Computed values

one Li atom on free-standing pristine monolayer 1H-MoS2, at 2% biaxial tension, where it lands
functional: r²SCAN+rVV10
q_Bader(Li): 0.91 e
distance of closest approach between Li and S atoms: 2.40 Å
distance of closest approach between Li and Mo atoms: 3.00 Å

InP [#216], interstitial lithium at a (110) antiphase domain boundary, laterally displaced from the ideal structure, net charge +1 e (e > 0)
functional: DFT (r2SCAN)
net atomic charge of Li from Bader analysis, lowest-energy site in the fault: 0.87 e
distance between lithium and its closest atom at the energetically most favorable site in the fault: 2.508 Å
lithium Bader net charge away from the fault (bulk-like site): 0.87 e
distance between Li and its closest neighboring atom, far from the fault: 2.506 Å

SiC [#186], Li interstitial at SF(4,1) on (0001), 4H polytype, Zhdanov symbol read towards the Si-terminated face, charge state q = +1
functional: r²SCAN (VASP)
QTAIM charge q(Li) on the minimum-energy site in or adjoining the fault: 0.8 e
d_min(Li–C) at the lowest-energy site in or beside the fault: 1.890 Å
lithium Bader net charge away from the fault (bulk-like site): 0.8 e
minimum Li–C distance far from the fault plane: 1.888 Å

Li/GaSe monolayer with one upper-face Se monovacancy (one Li atom, no substrate), adsorbed state for incidence from below
functional: r²SCAN+rVV10
q_Bader(Li): 0.91 e
Hirshfeld spin moment of Li: 0.00 μ_B
net spin moment: 1 μ_B
distance of closest approach between Li and Se atoms: 2.53 Å